{"formula": "Ba4 S1 Se3", "sg": "P4/mmm, #123", "xc": "DFT-r2SCAN", "density [g/cm³]": 4.744, "mean distance to the nearest neighbour [Å]": 3.265, "lattice constant a [Å]": 4.662, "lattice constant c [Å]": 13.18, "mean distance from the Ba site to its 6 nearest neighbours [Å]": 3.296}